DFT results

[r2SCAN] Co1 Mn4 Ti5 (space group P4/mmm): density of states within about 0.2 eV of the Fermi level = 0.919 states/eV per atom
[BLYP] Ba2 Co1 Se6 Zn1 (space group Fm-3m): calculated band gap = 0.0 eV
[r2SCAN] rock-salt lead telluride: elastic Debye temperature = 183.6 K [experiment: Debye temperature = 135.9 K (diffraction, average of cation and anion sublattice values from atomic displacements, laboratory powder XRD)]
[SevenNet-l3i5 (machine-learned potential)] B1 Ce1 Ir3 (space group Pm-3m) (remark: without LO-TO splitting): highest zone-center phonon = 342 cm-1